Task: estimate the r²SCAN result for Ru3W4 (space group R3m) (in the W4Mo3 lattice).
Answer: mean distance to the nearest neighbour 2.586 Å and mean distance from the Ru site to its 8 nearest neighbours 2.780 Å

Task: estimate the PBEsol result for FeNi3 (space group P4/mmm) (on the lattice of FePt3).
Answer: mean distance to the nearest neighbour 2.702 Å and mean distance from the Ni site to its 12 nearest neighbours 2.726 Å

Q: What does r²SCAN give for YNi4Si (space group Cmmm) (on the lattice of YNi4Al)?
A: The mean distance to the nearest neighbour is 2.475 Å and the mean distance from the Si site to its 8 nearest neighbours is 2.411 Å.

Q: What does HSE06 give for orthorhombic GaLaO3 (space group Pnma) (+3% shear, axes [001] and [010])?
A: The mean distance to the nearest neighbour is 2.059 Å, the shortest distance from Ga to its first shell of neighbours is 1.971 Å and the longest distance from Ga to its first shell of neighbours is 2.001 Å.

Q: What does r²SCAN give for Ni3Pt (space group R-3m) (+1.5% shear, axes [1-100] and [0001])?
A: The mean distance to the nearest neighbour is 2.482 Å, the shortest distance from Ni to its first shell of neighbours is 2.438 Å and the longest distance from Ni to its first shell of neighbours is 2.654 Å.

Task: estimate the r2SCAN+D3(BJ) result for 1T-TaS2 (space group P-3m1) (+3.6% uniaxial strain along [11-20], other dimensions held).
Answer: mean distance to the nearest neighbour 2.466 Å, shortest distance from S to its first shell of neighbours 2.466 Å and longest distance from S to its first shell of neighbours 2.482 Å

Task: estimate the r2SCAN+rVV10 result for galena (PbS) (+1.5% shear, axes [110] and [001]).
Answer: mean distance to the nearest neighbour 2.971 Å, shortest distance from Pb to its first shell of neighbours 2.971 Å and longest distance from Pb to its first shell of neighbours 2.971 Å

Q: What does r²SCAN give for alpha-Zr (space group P63/mmc) (+4.5% shear strain between [11-20] and [0001])?
A: The mean distance to the nearest neighbour is 3.133 Å, the shortest distance from Zr to its first shell of neighbours is 3.133 Å and the longest distance from Zr to its first shell of neighbours is 3.251 Å.